Computed values

compound; symmetry; theory; incompressibility [GPa]
NbZnLaBaO6; P1; SevenNet-0 (machine-learned potential); 124
InCuZr; F-43m; HSE06 hybrid DFT; 106
Na2ScO6I; R-3; rVV10; 120
HgSnSbBi; R3m; DFT (PBEsol); 40